Calculated properties

## monoclinic Pt3In intermetallic (space group C2/m), N_i^{0}, 32-atom cell, Pt-rich
PET-OMat-S (machine-learned potential) results
formation energy: 2.66 eV

## rhombohedral Ta3Mo5 intermetallic (space group R3m), Ta_Mo^{0} (site 1 of 5), 32-atom cell, Ta-rich
PET-OMat-S (machine-learned potential) results
formation energy: -0.44 eV